First-principles data

Compound, Space group, Theory, Remark, net spin moment [μ_B/atom]
Bi1 Fe2 O1, I4₁/amd, DFT (r2SCAN), -, 0.00
Mo4 Na1 O12, I-42m, r²SCAN+U, -, 0.00
Ga1 Mn1 Si1, Imma, DFT (r2SCAN), -, 0.00
CuFeO(OH)2F, P-1, r²SCAN+U+rVV10, -, 0.00
C1 O7 Ta2, I4/mcm, r²SCAN+rVV10, -, 0.00
Na2BaMgI6, P21, DFT (r2SCAN), -, 0.00
Mn2 Sb2 Ta1 Te4 V3, P-3m1, r²SCAN+rVV10, -, 0.49
Cl1 F3 Tc1, P2₁, r²SCAN+rVV10, -, 0.00
Be6 C5 Mo2, R-3m, DFT (r2SCAN), -, 0.00
Ge2 K3 Li1 Si2, Pnma, DFT (r2SCAN), -, 0.00
Zn3VO5, C2, r²SCAN+U, the magnetic order is undecided, 0.11
BiCuInSe4, Imma, r²SCAN+rVV10, -, 0.00
Nb2 Te3, P6₃/mmc, r²SCAN+rVV10, -, 0.00
AlMo3O6, Pna21, DFT (r2SCAN), -, 0.00
Fe1 Hf1, Cmcm, DFT (r2SCAN), -, 0.00
Al1 O4 Os1, P-42₁m, DFT (r2SCAN), -, 0.00